{"formula": "Li4Ni3O3F4", "sg": "I4/mmm, tetragonal", "xc": "r²SCAN+U", "density [g/cm^3]": 4.49, "decomposition energy ΔEd (compound minus competing phases) [meV atom⁻¹]": 32}
{"formula": "Sc2C", "sg": "P-3m1", "xc": "DFT (r2SCAN)", "density [g/cm^3]": 3.13, "decomposition energy ΔEd (compound minus competing phases) [meV atom⁻¹]": 26, "E_coh [eV/atom]": 5.77, "N(EF) [per eV per atom]": 0.44}
{"formula": "BiCuOS", "sg": "P4/nmm, tetragonal", "xc": "DFT (r2SCAN)", "density [g/cm^3]": 8.29, "decomposition energy ΔEd (compound minus competing phases) [meV atom⁻¹]": -27, "E_coh [eV/atom]": 3.76}
{"formula": "V3O6(AsO4)", "sg": "P-4, tetragonal", "xc": "r²SCAN+U", "density [g/cm^3]": 3.75, "decomposition energy ΔEd (compound minus competing phases) [meV atom⁻¹]": 5}